DFT results

At the r2SCAN+D4 level, Ti2Zn (R3m, #160) shows an average volume per atom of 16.4 Å^3/atom.
According to r²SCAN, RbCdTl2P3 (P4_2/mmc, #131) has an average volume per atom of 29.4 Å^3/atom.
At the r²SCAN level, Tl3CuMn2S4 (Cm, #8) shows an average volume per atom of 25.0 Å^3/atom.
According to r2SCAN+U, LiNiSbO4 (Imma, #74) has an average volume per atom of 11.2 Å^3/atom.